| Formula | Space group | Case | Method | Remark | Result |
|---|---|---|---|---|---|
| fluorite CeO2 | - | Re_Ce defect | DD-RSH-CAM | spin-orbit coupling matters here, and is left out; less sure for a partly filled d or f shell; r2SCAN misplaces the host's 4f levels | (+2/+3) charge transition level above the VBM 2.70 eV; (+2/+3) charge transition level below the CBM 2.43 eV; (+1/+2) charge transition level above the VBM 3.04 eV; (+1/+2) charge transition level below the CBM 2.10 eV |
| ordered Hf0.5Zr0.5O2 | Pc, monoclinic | F_O-Ti_Hf associate, polar orthorhombic phase, Hf and Zr in alternate (001) planes, charge +2, spin 1/2, on the O site with 1 Hf and 2 Zr at a mean 2.11 Å, about C1 symmetry, nucleus: Zr with 7 O at 2.02 to 2.36 Å, 2.36 Å from the atom with the most spin | r2SCAN on HSE06 geometries | - | local spin population from Voronoi analysis -0.004 electrons |
| six-coordinate site of α-AlF3(01-12) | - | ligand transfer F* + SiCl(CH3)3 → Cl* + SiF(CH3)3, which hands Cl to a top Al atom (originally bonded to 6 F), simulation cell with a 1.92 nm² cross-section parallel to the surface | rev-vdW-DF2//r2SCAN+rVV10 | r2SCAN+rVV10 missed its lab check on barriers; a higher saddle may lie on the way; a lower path may exist; the barrier may be largely the molecule's release from another site | energy barrier from the adsorbed state 1.86 eV; energy of the transition state relative to the isolated reactants 0.89 eV; reverse activation energy from the adsorbed products 1.41 eV |
| monoclinic ZrO2 | P21/c | Ir on Zr's site, net spin 0 μB at charge -1 and 1 μB at charge -2 | HISS | a lower electronic state was found; one charge is never the lowest (negative U); the carrier changes its orbital on the way; one vibration describes it poorly; from an extrapolated curve; such barriers missed their lab check, and real ones can be far lower | height of the crossing point above the initial-state minimum in the configuration coordinate diagram, electron capture at q = -1 0.47 eV; Marcus barrier for electron capture in charge state -1 0.26 eV |
| a 6-atom Mg cluster on Ru(0001) | - | unreacted with the surface | r2SCAN+rVV10 | this method missed its lab check; the program warned about an electronic state | heaped or upright minus flat-lying energy difference 1.16 eV |
| elementary step SiH3N(CH3)2* → SiH2N(CH3)2* + H* on CoSi2(111) (Si termination) with CH2CHCH2 pre-adsorbed at 6.3 per nm² | - | 1.12 nm² of surface per periodic cell | rev-vdW-DF2 | this method missed its lab check on clean surfaces' barriers; the surface itself rearranges; the search may have missed a lower arrangement of the layer; no saddle, and the path may rise further | Ea along the proposed path (from the adsorbed reactant) 1.81 eV; maximum energy along the proposed reaction path, relative to the gas-phase reactant 1.41 eV |
| α-cristobalite SiO2(101) slab bearing 4.9 single silanols (≡Si-OH) per square nanometer of surface | - | band of the C-H stretch of CH bonded to two C and Ru (5 modes per cell) at the reacting site before the step O-Ru(C5H5)* + H2O → O-Ru(OH)* + CpH (earlier: RuCp2 binds at O-H and loses Cp as CpH), cell covering 1.6 square nanometres | r2SCAN+rVV10 | such values missed their lab check in r2SCAN+rVV10 | harmonic freq. (intensity-weighted avg.) 3210 cm-1; 0→1 transition wavenumber (Morse oscillator estimate) 3084 cm-1; harmonic wavenumber after deuteration (H → D) 2379 cm-1 |
| gaseous Ni(CO)3(PH3) | - | name: tricarbonyl(phosphine)nickel | binary-encounter-Bethe (BEB) theory on G0W0 levels//ωB97X-D3(BJ) | not checked against measurements | total electron impact ionisation cross-section at 50 eV 15.5 Å²; total electron impact ionisation cross-section at 70 eV 17.1 Å²; total electron impact ionisation cross-section at 100 eV 17.6 Å²; total electron impact ionisation cross-section at 200 eV 15.3 Å²; total electron impact ionisation cross-section at 500 eV 9.88 Å²; total electron impact ionisation cross-section at 1000 eV 6.25 Å² |
| wurtzite AlN | P63mc, hexagonal | Zr_Al-H_i associate, charge +1, spin 1/2, about Cs symmetry, nucleus: Al with 4 N at 1.88 to 1.90 Å, 4.06 Å from the atom with the most spin | HSE06 | this charge is never the stable one; the isotropic part lacks core polarization | a_iso(²⁷Al) 19.3 MHz; ²⁷Al anisotropic hyperfine constant b (A∥ = a + 2b) 2.19 MHz |
| gaseous GaMe2(iBu) | - | name: isobutyldimethylgallium | G0W0@ωB97X-D3(BJ)//ωB97X-D3(BJ) | not checked against measurements | EB of occupied level 8 (numbered from the HOMO, degenerate levels grouped) 13.8 eV; EB of occupied level 9 (numbered from the HOMO, degenerate levels grouped) 14.6 eV; EB of occupied level 10 (numbered from the HOMO, degenerate levels grouped) 15.0 eV; EB of occupied level 11 (numbered from the HOMO, degenerate levels grouped) 15.7 eV; EB of occupied level 12 (numbered from the HOMO, degenerate levels grouped) 18.6 eV; EB of occupied level 13 (numbered from the HOMO, degenerate levels grouped) 21.5 eV |
| WSi2(110)/w-ZnO(0001)/WSi2(110) heterostructure under short-circuit boundary conditions | - | 8 cation-layer film, strained tetragonal WSi2 commensurate with the film, abrupt interfaces, one polarization domain | HSE06 band edges on the r2SCAN+rVV10 line-up | this method missed its lab check; the electrode is strained by up to 5.8%; carriers spilled into the film in r2SCAN+rVV10, so barriers and fields reflect a pinned band edge, not the interface | electron barrier height for polarization directed away from the interface -0.42 eV; electron Schottky barrier height with polarization pointing toward the interface 0.75 eV; p-type Schottky barrier with polarisation pointing away from the interface 2.97 eV; hole Schottky barrier height with polarization pointing toward the interface 1.80 eV |
| polar orthorhombic (Pca21) HfO2 with In on 6.25% of the cation sites and compensating vacancies on 1.56% of the O sites | - | (111) film at 0% biaxial strain, one quasi-random Hf30In2O63 cell, uniform polarization reversal with oxygen crossing the cation planes, through Pbcm | r2SCAN+rVV10 | - | average volume per cation in the transition-state structure 32.95 Å^3; calculated Eg (at the transition state) 3.9 eV |
| GaF3(01-12) at its fivefold site | - | ligand transfer F* + TiCl4 → Cl* + TiFCl3, which hands Cl to a top Ga atom (originally bonded to 5 F), 2.01 nm² cell | RPBE//r2SCAN+rVV10 | r2SCAN+rVV10 missed its lab check on barriers; a more strongly bound state lies off this path; no saddle was found; the ligand ends on another atom | overall activation barrier including product desorption (maximum energy increase from any state to a subsequent one) 0.41 eV |
| hydroxylated α-Al2O3(0001) (15.3 bridging OH nm⁻²) | - | reaction O-H* + Ti(OEt)4 → O-Ti(OEt)3* + EtOH (first ligand exchange), calculated in a cell of 1.37 square nanometers | r2SCAN+rVV10 | - | ΔE_ZPE for the forward barrier from the adsorbed state -0.13 eV; zero-point energy correction to the transition-state energy relative to the separated reactants -0.13 eV; ZPE correction to E_ads (before reaction) 0.00 eV; reaction zero-point energy change ΔZPE (infinitely separated reactants to infinitely separated products) -0.01 eV |
| polar orthorhombic (Pca21) Hf0.5Zr0.5O2 with Y on 6.25% of the cation sites and H on 3.12% of the anion sites | - | stress-free, one quasi-random Hf15Zr15Y2O62H2 cell, single domain, axis 1 the long one and 3 along the polarization as counted from fluorite | r2SCAN+rVV10 | not checked against measurements | elastic tensor component C44 89 GPa; elastic tensor component C55 87 GPa; elastic tensor component C66 124 GPa |
| NiSi2 | Fm-3m | dissolved K, rich limits set by the pure elements or spontaneous vacancies, ignoring other compounds | PBEsol on r2SCAN geometries | the same calculation in r2SCAN missed its lab check | activation energy for Si-vacancy-mediated diffusion at equilibrium under Ni-rich conditions, referenced to the most stable site 0.48 eV; activation energy for Si-vacancy-mediated diffusion at equilibrium under Si-rich conditions, referenced to the most stable site 1.15 eV |
| β-Si3N4(0001) with 6.0 NH2 and 6.0 NH per nm² | - | band of the Si-N stretch of NH2 bonded to Si (mixed with the motion of the slab's own bonds; 4 modes per cell) at the reacting site before the step N-H* + SiMe3(NMe2) → N-SiMe2(NMe2)* + CH4, 1.5 nm² cell | rev-vdW-DF2 | such values missed their lab check in r2SCAN+rVV10 | harmonic freq. (intensity-weighted avg.) 811 cm-1 |
| adsorbed H atom on the Al-terminated (100) surface of RuAl carrying 7.4 preadsorbed Al per nm² | - | 1.07 nm² of surface per periodic cell | rev-vdW-DF2 | this method missed its lab check on clean surfaces; the clean surface was searched harder than the layer | adsorption energy relative to that on the clean surface (positive = destabilized) 0.20 eV |
| amorphous In-Ga-Zn oxide (In:Ga:Zn = 3:2:1) | - | In atom (with a share of the trapped electrons; neighbours O at 2.08, 2.13 and 2.18 Å; nearest metal In at 2.95 Å; 4.0 Å from the defect) at an O vacancy holding one H (charge -1; as H on metal; the missing O was bonded to 2 In, 1 Ga and 1 Zn; nearest metals Ga at 1.9 Å, Zn at 2.1 Å, In at 2.2 Å, In at 2.4 Å and In at 3.6 Å) | HSE06 ΔSCF on r2SCAN geometries | not checked against measurements; a learned potential made the glass; it may ionize in a larger cell; metals trap two of the electrons, and in HSE06 such forms are almost never as stable as charge +1; without the cell's charged background, about 0.2 eV higher per unit of positive charge | In 3d BE shift vs. mean In BE of the defect-free film -0.92 eV |
| reaction Ti(N(CH3)2)3(Cp)* → Ti(CH3NCH2)(N(CH3)2)2(Cp)* + H* on Si-terminated C54-TiSi2(111) precovered with 4.4 I per nm² | - | 1.82 nm² of surface per periodic cell | rev-vdW-DF2 | this method missed its lab check on clean surfaces' barriers | activation barrier relative to the adsorbed reactant 0.69 eV; saddle-point energy with respect to the gaseous reactant 0.11 eV |
| amorphous Ga-Zn oxide (Ga:Zn = 5:1) | - | O atom (neighbours Ga at 1.83 Å (which has 4 O), Ga at 1.89 Å (5 O), Ga at 1.93 Å (3 O); 3.0 Å from the defect) at an O vacancy (charge 0; the missing O was bonded to 3 Ga; nearest metals Ga at 1.5 Å, Ga at 1.6 Å, Ga at 2.3 Å, Ga at 3.4 Å and Ga at 3.4 Å) | r2SCAN with a full core hole | such values missed their lab check; a learned potential made the glass | change in oxygen K-edge X-ray absorption onset energy from that of the same atom without the defect -0.21 eV; O K-edge XAS centroid shift vs. the same atom in the defect-free structure 0.05 eV |
| cubic TiC | Fm-3m, cubic | Cl_i defect, lowest-energy site, Cl kicks out C and occupies its site, Cl coordinated by 6 Ti and 4 C, host C displaced off-lattice | r2SCAN | rough, from a coarse k-mesh | defect relaxation volume 16.9 Å^3 |
| the reaction SiF3CH3* → SiF2CH3* + F* on Mo/Si-terminated tetragonal MoSi2(110) | - | - | RPBE//rev-vdW-DF2 | not checked against measurements | energy change of the surface reaction, each species adsorbed on its own 0.07 eV |
| Na2Si2O5 (amorphous) | - | one He atom | r2SCAN on r2SCAN+rVV10 geometries | not checked against measurements; a learned potential made the glass; in some cells the top is approximate, as no saddle converged | activation energy for permeation, from the gas phase to the top of the easiest path through the glass (median of 5 cells) 0.63 eV; activation energy for diffusion, from the most stable site to the top of the easiest path through the glass (median of 5 cells) 0.61 eV |
| product complex of the gas-phase silylation NbCp(CO)4 + SiH4 → Nb(SiH3)(CO)4 + CpH | - | calculated as a singlet | ωB97M-V//ωB97X-D3(BJ) | not checked against measurements | enthalpy change from the free reactants at 298 K 104.7 kJ/mol |
| the reaction CH3CH(CH3)N* → CH3C(CH3)N* + H* on Al-terminated NiAl(100) | - | - | harmonic transition-state theory on optB88-vdW//rev-vdW-DF2 | the same calculation in rev-vdW-DF2 missed its lab check on barriers | log10(k1/s⁻¹), forward step, T = 200 °C 11.7; log10(k1/s⁻¹), forward step, T = 300 °C 11.9; log10(k1/s⁻¹), forward step, T = 400 °C 12.0; log10 of the reverse reaction rate per site in s⁻¹ at unit coverages and 300 °C 6.0 |
| homogeneous gas-phase protolytic reaction between WBr2F3 and HF producing WBrF4 and HBr | - | - | ωB97M-V//ωB97X-D3(BJ) | this method missed its lab check on activation energies; the saddle lies below the separated products; strong spin-orbit coupling is left out | H(TS) − H(separated reactants) at 298 K on the doublet (S = 1/2) surface -20.8 kJ/mol |
| Hf | P63/mmc | dissolved Rh | optB86b-vdW on r2SCAN geometries | the same calculation in r2SCAN missed its lab check on differences between solutes | equilibrium activation energy for diffusion by the vacancy mechanism, relative to its most stable site 2.94 eV |
| amorphous In-Ga-Zn oxide (In:Ga:Zn = 1:4:1) | - | O atom (bonded to 3 Ga; 2.52 Å from the defect) at interstitial H (charge -1; as H on metal; nearest metals Ga at 1.7 Å, Zn at 1.8 Å, Ga at 2.8 Å, Ga at 3.0 Å and Ga at 3.1 Å) | r2SCAN | such values missed their lab check; a learned potential made the glass; usually not the lowest form at this charge | ¹⁷O C_Q 5.66 MHz; quadrupole asymmetry parameter η 0.46 |
| monoclinic HfO2 | P21/c, monoclinic | Sc_Hf-Cu_i associate, total magnetic moment 1 μB for q = -1 and 0 μB for q = -2 | r2SCAN + one-dimensional multiphonon theory with HSE06 coupling | one charge is never the lowest (negative U); such values missed their lab check badly, and real capture can be far faster | σn(T = 300 K) for direct multiphonon capture of an electron at a defect of charge -1 8.1e-17 cm² |
| homogeneous gas-phase protolytic reaction between Ta(CH3O)Br4 and CH3OH producing Ta(CH3O)2Br3 and HBr | - | - | ωB97M-V//ωB97X-D3(BJ) | this method missed its lab check on activation energies | 298 K activation enthalpy for the singlet channel measured from the separated-reactant asymptote -14.5 kJ/mol |
| the reaction HCOOH* → CHOH* + O* on Mo(110) precovered with 1.8 CH2CHCHCH2 per nm² | - | 1.12 nm² cell | harmonic transition-state theory on r2SCAN+rVV10//rev-vdW-DF2 | the same calculation in rev-vdW-DF2 missed its lab check on clean surfaces' barriers; the layer has a lower arrangement that the search missed; the barrier may be too high, as the path starts above the reactants' lowest state | log10(k1/s⁻¹), forward step, T = 200 °C 8.6; log10(k1/s⁻¹), forward step, T = 300 °C 9.4; log10(k1/s⁻¹), forward step, T = 400 °C 10.1; log10 of the reverse reaction rate per site in s⁻¹ at unit coverages and 300 °C -4.2 |